compound & case & method & remark & quadrupole coupling C_Q of ¹⁷O [MHz] \\
\hline
amorphous-phase InGaZnO4 & O atom (bonded to 1 In, 1 Ga and 1 Zn; 2.88 Å from the defect) at an O vacancy holding one H (charge +1; as H on metal; the missing O was bonded to 2 In, 1 Ga and 1 Zn; nearest metals Ga at 2.0 Å, In at 2.3 Å, Zn at 2.3 Å, In at 2.4 Å and Zn at 3.3 Å) & HSE06 on r²SCAN geometries & such values missed their lab check; a learned potential made the glass & 4.45 \\